Simulation summary

According to HSE06, Ga$_{2}$Li$_{2}$NiPdTi$_{2}$ (space group P-4m2, #115) has a theoretical minimum direct energy gap of 1.27 eV and a theoretical band gap including spin-orbit coupling of 0.81 eV.
According to HSE06, Bi$_{2}$ErK$_{3}$Te$_{6}$ (space group C2/m, #12) (remark: 4f levels left out) has a theoretical minimum direct energy gap of 2.44 eV.
According to HSE06, C$_{4}$H$_{14}$Br$_{4}$N$_{2}$Pd (space group P2$_{1}$/c, #14) has a theoretical minimum direct energy gap of 2.34 eV and a theoretical band gap including spin-orbit coupling of 2.29 eV.
According to HSE06, CrP5O15 (space group P21/m) has a theoretical minimum direct energy gap of 1.51 eV.